MoTe2, 2D sheet, 2L, θ = 180°, Te atop Mo | r2SCAN | ionization potential 4.95 eV
ZrCl, 2D sheet, 2L, θ = 180°, Cl atop Zr | PBE+D2 (remark: doubtful) | DOS near E_F (about ±0.2 eV) 0.243 states/eV per atom
ordered In0.5Ga0.5S0.5Se0.5, 2D sheet, bilayer, 180° twist, Se above a hollow site | HSE06@PBE | calculated bandgap energy 1.84 eV
ordered W0.5Mo0.5SeS (space group No. 187), 2/2 superlattice | rVV10 | bulk modulus 55 GPa
K2PtSeS (space group No. 59), 2/2 superlattice | LDA | electron effective mass 0.47 m_0
CuAgIn5Sn (space group No. 99), 1/1 superlattice | PBEsol | E_f 0.02 eV/atom
GaB2N3 (space group No. 156) | MACE-MPA-0 (machine-learned potential) | cell volume per atom 7.6 Å3/atom
PdNiZn2 (space group Pmmm) | PBEsol | DOS near E_F (about ±0.4 eV) 0.320 states/eV per atom
ordered Hf0.5Ti0.5SeTe0.5S0.5 (space group No. 156), 1/1 superlattice | r2SCAN+D3(BJ) (remark: doubtful) | DOS near E_F (about ±0.4 eV) 0.178 states/eV per atom
FeCo2 (space group P-6m2) | PBE | total magnetic moment per atom 1.87 μB per atom
PtSe2, 2D sheet, bilayer, 0° twist, Se atop Pt | PET-OMAD-S+D3(BJ) (machine-learned potential) | interlayer binding energy of the bilayer 0.787 J/m^2
WS2, sheet | PBE+D3(BJ) | E_vac − E_CBM 3.73 eV